First-principles data

amorphous SiO2 with 4.1 OH per nm², reaction OH* + MeSH → SMe* + H2O (MeSH = methanethiol), 1.45 nm² cell | rev-vdW-DF2//r²SCAN+rVV10 (remark: r2SCAN+rVV10 missed its lab check on barriers; one patch of a glass that a learned potential made; the adsorbed and transition states count from slightly different forms of the surface; the reference surface relaxed to a lower form; the slab has a lower form) | activation barrier (from the adsorbed state) 1.71 eV